Simulation summary

BeZnSeTe (P3m1), +1.5% biaxial strain in the (0001) plane, other dimensions held
functional: PBE
remark: doubtful
static ε_r: 9.9

sphalerite (zinc sulfide), (111) in-plane biaxial strain of -1%
functional: PBE
static ε_r: 9.2
measured: unstrained ZnS (sphalerite, F-43m): static permittivity = 8.3 (at 10^12 Hz)

lithium nitrate (R-3c)
functional: PBEsol
static ε_r: 7.0

CdBeSSe (Pmm2)
functional: PBEsol
static ε_r: 9.7

hexagonal La2O3 (P-3m1), -4.5% biaxial strain in the (11-20) plane
functional: PBEsol
static ε_r: 24.3
measured: unstrained La2O3 (P-3m1): static permittivity = 30 (approximate)

rock-salt silver chloride
functional: r2SCAN+D4
static ε_r: 10.3
measured: static permittivity = 11.15 (298 K)

ordered Ge0.5Si2.5N4 (I-4), under biaxial strain of +4.5% in the (100) plane, other dimensions fixed
functional: r2SCAN
static ε_r: 9.7

WSeTe (P6_3mc), under biaxial strain of -2.25% in the (0001) plane, other dimensions fixed
functional: PBE+D3(BJ)
static ε_r: 16.4

Mg2HfGeO6 (R3)
functional: PBE
static ε_r: 14.4

cubic Rb2SiF6 (Fm-3m)
functional: r2SCAN
static ε_r: 4.7

beta-lead fluoride, (111) in-plane biaxial strain of +3%
functional: BLYP
static ε_r: 58.8
measured: unstrained PbF2 (cubic, Fm-3m): static permittivity = 29.3

rock-salt YbSe (Fm-3m), +3% biaxial strain in the (001) plane, other dimensions held
functional: PBEsol
static ε_r: 13.5

AlBP2 (P-4m2)
functional: PBEsol
remark: doubtful
static ε_r: 11.5

GaAl3N4 (P3m1)
functional: PBEsol
static ε_r: 9.0

ordered Mg0.5Cd0.5Te (I-42d)
functional: PBEsol
static ε_r: 9.5

ordered Mg0.5Zn0.5O (P4mm)
functional: PBEsol
static ε_r: 15.9